Simulation summary

NbMoAs2(10-10) surface in P-3m1, trigonal, 5.8 Å thick film by GGA-PBEsol → work function 4.6 eV
Ga3In9Se9TeS2 in P31m, trigonal by PBE+D3(BJ) → density 5.288 g/cm³, mean distance to the nearest neighbour 2.602 Å, lattice constant a 6.857 Å, lattice constant c 16.54 Å, mean distance from S to its 3 nearest neighbours 2.533 Å, mean distance from Te to its 3 nearest neighbours 2.817 Å